First-principles data

r2SCAN+rVV10 predicts that a film of ScAlO3(001) on GdAlO3(100) has an interface separation energy of 3.87 J m⁻², a closest atomic contact across the interface of 1.85 Å and a dipole-induced potential shift at the interface of 0.403 eV.

r2SCAN+rVV10 gives a film of Mo(100) on CaO(100) (remark: this method failed a lab check: work of separation) an interface separation energy of 1.28 J m⁻².

r2SCAN+rVV10 gives a film of VN(100) on tetragonal BaTiO3(100) (remark: this method failed a lab check: work of separation) an interface separation energy of 2.69 J m⁻².

r2SCAN+rVV10 gives a film of In(110) on SrO(100), lattice match 2 (remark: this method failed a lab check: work of separation) an interface separation energy of 0.635 J m⁻².

r2SCAN+rVV10 gives a film of BaPd(010) on NiSb(10-10) an interface separation energy of 1.60 J m⁻², a closest atomic contact across the interface of 2.62 Å and a contact potential difference Φ(BaPd) − Φ(NiSb) of -2.66 eV.

r2SCAN+rVV10 predicts that a film of MoP(0001) on rhombohedral Al2O3(0001), lattice match 2 (remark: this method failed a lab check: work of separation) has an interface separation energy of 1.82 J m⁻².

r2SCAN+rVV10 gives a film of HfC(100) on Si3Ge(112) [diamond structure (110)] (remark: this method failed a lab check: work of separation) an interface separation energy of 2.04 J m⁻².

r2SCAN+rVV10 gives a film of Al(110) on CdF2(110), lattice match 3 (remark: this method failed a lab check: work of separation) an interface separation energy of 1.62 J m⁻².

r2SCAN+rVV10 predicts that an Os(0001) coating on MoN-terminated MoN(11−20) (δ-MoN structure) has a work of interfacial separation per unit area of 4.46 J m⁻², a work of adhesion Wad (at most 2γ_metal) of 4.46 J m⁻², a wetting angle of 77.0 degrees and an interface spacing of 2.04 Å.

r2SCAN+rVV10 predicts that a film of Nb2B3(010) on Ta2O5(111) (remark: this method failed a lab check: work of separation) has an interface separation energy of 2.66 J m⁻².

r2SCAN+rVV10 predicts that a TiN(001) coating on Y2Si2O7(110) (thortveitite structure) (remark: this method failed a lab check: a work of adhesion's change between two substrates) has a work of interfacial separation per unit area of 1.15 J m⁻², a work of adhesion Wad (at most 2γ_metal) of 1.15 J m⁻² and a wetting angle of 111 degrees.

r2SCAN+rVV10 gives P42/mnm MnF2(100) on Pm-3m SrTiO3(110) an interface separation energy of 1.59 J m⁻², a closest atomic contact across the interface of 1.92 Å and a dipole-induced potential shift at the interface of 0.374 eV.

r2SCAN+rVV10 gives a film of NaCl(110) on LaGaO3(100) an interface separation energy of 0.964 J m⁻², a closest atomic contact across the interface of 2.30 Å and a dipole-induced potential shift at the interface of -0.185 eV.

r2SCAN+rVV10 predicts that a film of CdBr2(0001) [4H polytype] on K2Pt(111) has an interface separation energy of 0.205 J m⁻², a closest atomic contact across the interface of 3.24 Å and a dipole-induced potential shift at the interface of 1.11 eV.

r2SCAN+rVV10 predicts that a film of AlGaN2(100) [wurtzite (11-20)] on BiOF(001) has an interface separation energy of 2.12 J m⁻², a closest atomic contact across the interface of 1.81 Å and a dipole-induced potential shift at the interface of 0.963 eV.

r2SCAN+rVV10 predicts that a film of GaF3(01-12) on ZnP2(001) has an interface separation energy of 1.04 J m⁻², a closest atomic contact across the interface of 2.08 Å and a dipole-induced potential shift at the interface of 2.75 eV.

r2SCAN+rVV10 predicts that an Os(0001) coating on TaN(10−10) (tungsten carbide structure) has a work of interfacial separation per unit area of 3.20 J m⁻², a work of adhesion Wad (at most 2γ_metal) of 3.20 J m⁻², a wetting angle of 97.0 degrees and an interface spacing of 1.90 Å.

r2SCAN+rVV10 gives a film of MgBr2(0001) on rhombohedral MoS2(0001), lattice match 2 an interface separation energy of 0.227 J m⁻², a closest atomic contact across the interface of 3.50 Å and a dipole-induced potential shift at the interface of -0.0693 eV.

r2SCAN+rVV10 predicts that a film of ZnF2(110) on hexagonal CdS(10-10) has an interface separation energy of 0.871 J m⁻², a closest atomic contact across the interface of 2.25 Å and a dipole-induced potential shift at the interface of 0.982 eV.

r2SCAN+rVV10 gives a film of Ac(110) on BAs(110), lattice match 3 (remark: this method failed a lab check: work of separation) an interface separation energy of 1.87 J m⁻².

r2SCAN+rVV10 gives a film of Ta2AlC(0001) on hexagonal GaN(0001)B, lattice match 3 (remark: this method failed a lab check: work of separation) an interface separation energy of 4.42 J m⁻².

r2SCAN+rVV10 predicts that a film of Na2O(111) on Ca3SiO(110) has an interface separation energy of 0.828 J m⁻², a closest atomic contact across the interface of 2.17 Å and a dipole-induced potential shift at the interface of -1.55 eV.

r2SCAN+rVV10 gives a film of Ba3W2O9(01-12) on cubic C(100) an interface separation energy of 0.821 J m⁻², a closest atomic contact across the interface of 1.28 Å and a dipole-induced potential shift at the interface of -2.09 eV.

r2SCAN+rVV10 gives a film of cubic ZnS(110) on cubic LaAlO3(110), lattice match 2 an interface separation energy of 0.609 J m⁻², a closest atomic contact across the interface of 1.99 Å and a dipole-induced potential shift at the interface of 0.895 eV.